Calculated properties

With hybrid DFT (HSE06), we obtain for Ca-doped tetragonal (P42/nmc) Hf₀.₂₅Zr₀.₇₅O₂ with Ca on 3.12% of cation sites and compensating vacancies on 1.56% of O sites (stress-free, one quasi-random Zr24Hf7CaO63 cell) (remark: the same calculation in r2SCAN+rVV10 missed its lab check) a tr(ε^S)/3 (static, relative) of 55.4, a smallest principal static relative permittivity, strain-clamped of 20.1, a second-largest principal static permittivity at constant strain of 68.7 and a largest principal static relative permittivity ε^S of 77.4.

Calculations on (Gd, Ta) co-doped monoclinic HfO₂ (P21/c) with 12.5% Gd and 12.5% Ta on the cation sites (stress-free, one quasi-random Hf24Gd4Ta4O64 cell) with r²SCAN+rVV10 yield a tr(ε^S)/3 (static, relative) of 18.7, a smallest principal static relative permittivity, strain-clamped of 15.0, a second-largest principal static permittivity at constant strain of 19.6 and a largest principal static relative permittivity ε^S of 21.5.

With r²SCAN+rVV10, we obtain for lanthanum-doped HfO₂ in the polar Pca2_1 phase, La on 6.25% of cation sites with compensating V_O on 1.56% of O sites ((001) film at +2% biaxial strain, one quasi-random Hf30La2O63 cell) (remark: not checked against measurements) a tr(ε^S)/3 (static, relative) of 24.5, an out-of-plane static relative permittivity of the film, strain-clamped of 25.1, an ε_∞ (mean) of 4.69, an ε_aa(0) at fixed strain, a being the long axis of 21.3, a strain-clamped static dielectric constant ε_bb of 27.0 and a κ along the polar axis c (static, fixed strain) of 25.1.

With DFT-LDA, we obtain for Ba-doped tetragonal (P42/nmc) ZrO₂ with Ba on 6.25% of cation sites and compensating vacancies on 3.12% of O sites (clamped to the polar phase's (111) plane at 0% biaxial strain, in its own lowest orientation, one quasi-random Zr30Ba2O62 cell) (remark: the same calculation in r2SCAN+rVV10 missed its lab check; the tetragonal cell is distorted, and is tetragonal only on average) a tr(ε^S)/3 (static, relative) of 34.2, a static permittivity normal to the film at fixed strain, with its fourfold axis at about 55° to the film's normal of 28.5, a smallest principal static relative permittivity, strain-clamped of 25.3, a second-largest principal static permittivity at constant strain of 31.2 and a largest principal static relative permittivity ε^S of 46.0.

Calculations on polar orthorhombic (Pca21) HfO2 with Yb on 12.5% of the cation sites and compensating vacancies on 3.12% of the O sites (stress-free, one quasi-random Hf28Yb4O62 cell) with hybrid DFT (HSE06) yield a tr(ε^S)/3 (static, relative) of 21.6, an ε_aa(0) at fixed strain, a being the long axis of 18.6, a strain-clamped static dielectric constant ε_bb of 21.7 and a κ along the polar axis c (static, fixed strain) of 24.4.

Calculations on perovskite SrTiO3 with 1 Ga for Ti and 1 Nb for Ti in 4 formula units (lowest arrangement found, stress-free, space group P4, pseudocubic axes a ≤ b ≤ c, single domain at 0 K and fixed strain) with DFT (PBEsol) (remark: the same calculation in r2SCAN+rVV10 missed its lab check; a very soft mode makes the permittivity uncertain along one axis; functionals disagree over twofold along one direction; functionals disagree on whether it's polar; the cell is polar, so this may be a frozen ferroelectric's response; omits the quantum motion that keeps real SrTiO3 non-polar) yield an average static permittivity ⟨ε_s⟩ of 269, a static k-value in the a direction of 354, a total (electronic + ionic) dielectric constant along b of 354 and a static dielectric constant along c of 98.5.

Calculations on polar o-Hf₀.₅Zr₀.₅O₂ with 6.25% of the cations replaced by Ti ((111) film at -1% biaxial strain, one quasi-random Hf15Zr15Ti2O64 cell) with DFT (r2SCAN) (remark: not checked against measurements) yield a tr(ε^S)/3 (static, relative) of 24.9, an out-of-plane static relative permittivity of the film, strain-clamped of 25.7, an ε_∞ (mean) of 5.00, an ε_aa(0) at fixed strain, a being the long axis of 21.6, a strain-clamped static dielectric constant ε_bb of 27.1 and a κ along the polar axis c (static, fixed strain) of 26.1.

With hybrid DFT (HSE06), we obtain for P42/nmc-phase Hf₀.₇₅Zr₀.₂₅O₂ with 6.25% O-site vacancies left uncompensated (stress-free, one quasi-random Hf24Zr8O60 cell) (remark: the same calculation in r2SCAN+rVV10 missed its lab check; the cell is held, and may deform if free; linear only in small fields; functionals disagree widely) a tr(ε^S)/3 (static, relative) of 49.6, a smallest principal static relative permittivity, strain-clamped of 19.3, a second-largest principal static permittivity at constant strain of 48.6 and a largest principal static relative permittivity ε^S of 80.8.

With DFT-LDA, we obtain for m-phase HfO₂ with P21/c symmetry (clamped to the polar phase's (001) plane at +3% biaxial strain, in its own lowest orientation) (remark: not checked against measurements) a tr(ε^S)/3 (static, relative) of 17.8, a strain-clamped static permittivity along the film normal, with both the long axis and the twofold axis in the plane of the film of 19.9, an ε_∞ (mean) of 4.96, a smallest principal static relative permittivity, strain-clamped of 15.0, a second-largest principal static permittivity at constant strain of 18.3 and a largest principal static relative permittivity ε^S of 20.0.

With DFT (PBEsol), we obtain for Ca-doped tetragonal (P42/nmc) HfO₂ with Ca on 6.25% of cation sites and compensating vacancies on 3.12% of O sites (stress-free, one quasi-random Hf30Ca2O62 cell) (remark: the same calculation in r2SCAN+rVV10 missed its lab check; the tetragonal cell is distorted, and is tetragonal only on average) a tr(ε^S)/3 (static, relative) of 28.9, a smallest principal static relative permittivity, strain-clamped of 26.2, a second-largest principal static permittivity at constant strain of 27.5 and a largest principal static relative permittivity ε^S of 32.8.

Calculations on tetragonal (P42/nmc) Hf0.5Zr0.5O2 with Cr on 6.25% of the cation sites and compensating vacancies on 1.56% of the O sites (stress-free, one quasi-random Hf15Zr15Cr2O63 cell) with hybrid DFT (HSE06) (remark: the same calculation in r2SCAN+rVV10 missed its lab check; the tetragonal cell is distorted, and is tetragonal only on average) yield a tr(ε^S)/3 (static, relative) of 33.5, a smallest principal static relative permittivity, strain-clamped of 19.4, a second-largest principal static permittivity at constant strain of 36.7 and a largest principal static relative permittivity ε^S of 44.4.

With r²SCAN+rVV10 with PBEsol's Born charges and ε∞, we obtain for SrTiO₃ (perovskite, 8 f.u. cell, 1 Nb in place of Ti, 1 N in place of O) (lowest arrangement found, stress-free, space group P1, pseudocubic axes a ≤ b ≤ c, single domain at 0 K and fixed strain) (remark: this method missed its lab check; a very soft mode makes the permittivity uncertain along one axis; the cell is polar, so this may be a frozen ferroelectric's response; omits the quantum motion that keeps real SrTiO3 non-polar) an average static permittivity ⟨ε_s⟩ of 232, a static k-value in the a direction of 235, a total (electronic + ionic) dielectric constant along b of 390 and a static dielectric constant along c of 70.3.